With B2GP-PLYP-D3(BJ)//ωB97X-D3(BJ), we obtain for the gas-phase dissociative electron attachment e⁻ + MnOCl2 → MnOCl + Cl⁻ (remark: not checked against measurements; spin-contaminated) a thermochemical threshold energy at 0 K of -1.22 eV.
Calculations on gaseous Mo(NtBu)2(NH2)⁻ (singlet, anion of: amidobis(tert-butylimido)molybdenum) with ωB97X-D3(BJ) yield a zero-point energy of 7.543 eV.
Calculations on the reaction C4H12NOSi* + H* → C4H13NOSi at a full inhibitor layer of bis(dimethylamino)dimethylsilane (bound by SiMe2(NMe2)2 + H* → SiC4H12N* + C2H7N; 1.4 per nm²) on Cu2O(100) slab with 5.6 bridge-bonded OH per nm² (native Cu oxide model) (surface cell area 1.43 nm²) with rev-vdW-DF2//r2SCAN+rVV10 (remark: r2SCAN+rVV10 missed its lab check on layers' densities and losses) yield a reaction energy (to the adsorbed products) of 1.85 eV.
With ωB97X-D3(BJ), we obtain for gaseous SiClBr3⁻ (doublet, anion of: tribromochlorosilane) a Hirshfeld charge on the Si atom of 0.13 e, a Hirshfeld charge on the Cl atom of -0.22 e, a least positive Hirshfeld charge on one Br atom of -0.34 e, a most positive Hirshfeld charge on one Br atom of -0.23 e, a Hirshfeld spin population on the Si atom of 0.44 and a Hirshfeld spin population on the Cl atom of 0.04.
Calculations on Si/Ti-terminated C54-TiSi2(131) with one Ti atom at 2.8 Å depth replaced by O (oxygen atom shifts off its nominal site on relaxing, crystal axes a < b < c) with RPBE on rescaled rev-vdW-DF2 geometries (remark: the same calculation in rev-vdW-DF2 missed its lab check on pure metals) yield a substitution energy (O taken from gaseous H2O minus H2, Ti returned to solid Ti) of 3.61 eV and a segregation energy (from the like site 4.6 Å deep, negative if this site is favored) of -0.10 eV.
Calculations on zinc blende Ga0.75Sc0.25N doped with 16.7% In on the cation sites (fully relaxed, single Ga28Sc12In8N48 SQS) with DFT-r2SCAN (remark: not checked against measurements) yield a lattice constant a of 4.674 Å.
With harmonic transition-state theory on optB88-vdW//rev-vdW-DF2, we obtain for *CH2CCHCCH → *CH2CCHCC + *H on the Al/Rh-terminated RhAl(110) facet (remark: the same calculation in rev-vdW-DF2 missed its lab check on barriers) a log10 of the forward rate constant in s⁻¹ (200 °C) of 2.3, a log10 of the forward rate constant in s⁻¹ (300 °C) of 4.2, a log10 of the forward rate constant in s⁻¹ (400 °C) of 5.6, a log10 of the backward rate constant in s⁻¹ (300 °C, per site at unit coverages) of 7.2 and a log10 of the reaction probability per collision from the gas (300 °C) of 0.0.
Calculations on the gas-phase dissociative ionization e⁻ + HNEtMe → NHEt + CH3⁺ + 2 e⁻ (parent molecule: ethylmethylamine) with B2GP-PLYP-D3(BJ)//ωB97X-D3(BJ) (remark: this method's mean absolute error is over its lab check's limit) yield a thermochemical threshold energy at 0 K of 13.10 eV.
Calculations on an isolated neutral Ar–Lu atom pair (energy: CM frame, scattering: classical, potential: repulsive part, state: lowest found) with scalar-relativistic r2SCAN (remark: not checked against measurements) yield a momentum-transfer cross section (at 100 eV) of 4.29 Å², a momentum-transfer cross section (at 300 eV) of 2.58 Å², a momentum-transfer cross section (at 1000 eV) of 1.36 Å² and a momentum-transfer cross section (at 3000 eV) of 0.706 Å².
With r2SCAN+rVV10, we obtain for one NH3 molecule in amorphous SiOCN with 11 at.% H (Si40O40N18C10H14 model) (lowest-energy solute site in one amorphous cell, centred 1.99 Å from the nearest atom of the solute-free host, minimum solute–host separation r(N–H) = 1.87 Å) (remark: not checked against measurements; the glass is a bond-switching model) a solution energy (from the free gas, negative if bound) of -0.74 eV and a zero-point correction to the solution energy of 0.09 eV.
With rev-vdW-DF2//r2SCAN+rVV10, we obtain for Mo(CO)6 adsorbed on a full inhibitor layer of 1,3-dimethylimidazol-2-ylidene (bound by IMe → IMe*; 0.9 per nm²) on amorphous Al2O3 with 7.2 OH per nm² (1.11 nm² cell) (remark: not checked against measurements; one patch of a glass that a learned potential made; the slab has a lower form) a molecular adsorption energy (negative if bound) of -0.68 eV.
Calculations on the etch step (*N)2(*NH)SiF + HF(g) → (*N)2SiF2···*NH2 (HF adding across the Si-N back bond (to *NH); biaxially strained by -2%) on β-phase Si3N4 (0001) surface functionalized with NH2 at 6.0 groups/nm² and NH at 6.0 groups/nm² (cell area 1.44 nm²) with HSE06-D3(BJ)//r2SCAN+rVV10 (remark: r2SCAN+rVV10 missed its lab check on barriers; a lower path may exist) yield an activation barrier (from the adsorbed state) of 1.32 eV, a transition-state energy (relative to the separated reactants) of 0.86 eV and a reverse barrier of 0.56 eV.